Formula  Space group  Case  Method  Compression modulus [GPa]
La2Au6Al  P-3m1  -  PBEsol  107
Hf2Ti6SiGe3  C2  -  PET-OMat-S (machine-learned potential)  130
Zr3GaC  Pm-3m  -  PBEsol  146
NaIn2I3  Immm  -  SevenNet-0 (machine-learned potential)  13
Sr2Ni3  P-3m1  -  HSE06  37
SrSnTeO6  P312  -  MACE-MPA-0 (machine-learned potential)  85
Ni2CuAl3  P3m1  on the lattice of Ni2AgAl3  MACE-MPA-0 (machine-learned potential)  74
C6H8Br4Hg2N2  P-1  -  rVV10  14